First-principles data

AgCu5 in Cmmm, (010) surface, 5.5 Å film by GGA-PBEsol => E_surf 1.91 J/m2
orthorhombic Co₃PtV₂ in Cmmm by optPBE-vdW => V/N 12.2 Å³ per atom
monoclinic AlGa₃In₄Sb₈ in Cm by HSE06 hybrid DFT => theoretical maximum bandgap in the neighbourhood of the Fermi energy 0.335 eV, theoretical gap between the highest occupied and lowest unoccupied levels 0.335 eV
hexagonal CrRh₅(101̄0) surface in P6̄2m, d_slab = 12.0 Å by r2SCAN+rVV10 => work function Φ 4.53 eV
tetragonal Al₃CuPt₄Sr₂ in P4̄m2, Al-site Ga (4-fold site), sublattice concentration 1/12 by PET-OMAD-S (machine-learned potential) => substitutional energy 0.20 eV
trigonal AgAl₃Ti₂ in P3m1 by r2SCAN meta-GGA => average DOS within approximately ±0.4 eV of the Fermi level 0.635 states/eV per atom
hexagonal AuBiSr(112̄0) surface in P6₃mc, d_slab = 7.2 Å by HSEsol+SOC (remark: doubtful: the k-points may have missed a band edge, or a crossing of bands) => theoretical minimum direct energy gap 0.381 eV
orthorhombic Ga₂InNb₄Pd₈Tl in Fmmm by AM05 (remark: doubtful: it includes the strain energy of another functional's geometry) => heat of formation -0.35 eV/atom